[r²SCAN] Mg3Gd2Ni2 (space group Cmmm): net spin moment = 2.10 μ_B/atom
[HISS] tetragonal Ti3Au5 intermetallic (space group P4/mmm, no. 123), (1 1 0) surface plane, t_film = 4.8 Å: net spin moment = 0.74 μ_B/atom
[GGA-PBEsol] orthorhombic Fe2Pd7 intermetallic (space group Fmmm, no. 69), (0 1 0) surface plane, t_film = 11.3 Å: net spin moment = 0.97 μ_B/atom
[HSE] orthorhombic IrFe6Ru2 intermetallic (space group Immm, no. 71): net spin moment = 2.31 μ_B/atom
[r²SCAN] TiVCoAl intermetallic, slab cut parallel to the (110) plane, ca. 8 Å thick, outermost aluminum exchanged for magnesium (remark: doubtful): net spin moment = 0.38 μ_B/atom
[r²SCAN] rhombohedral CoPt3 intermetallic (space group R-3m, no. 166), (11-20) surface plane, t_film = 4.1 Å: net spin moment = 1.00 μ_B/atom
[HSEsol] monoclinic thallium rhenium bromide Tl2ReBr6 (space group C2/m, no. 12), freestanding sheet, N = 2 layers (remark: not the ground state): net spin moment = 0.33 μ_B/atom
[r²SCAN] cubic titanium tin telluride Ti4SnTe8 (space group F-43m, no. 216), (0 0 1) surface plane, t_film = 16.9 Å: net spin moment = 0.26 μ_B/atom